At the a mean-field microkinetic model on optB88-vdW//rev-vdW-DF2 (worse than guessing on published processes) level, thermal ALD of Mo on Mo(110) from Mo(N(CH3)2)4, then H2O (doses: 10 Pa for 2 s then 100 Pa for 10 s, with 5 s purges) (remark: this model missed its lab check; the model has no sink for the precursor's carbon, so any that stays limits growth; saturation is unsure, as dense layers rebuild the surface; no growth of Mo, with solid MoO2 favoured; that may be false, as this functional puts deposition too far uphill; not yet steady) shows a net GPC (Mo, 300 °C) of 0.00 atoms/nm².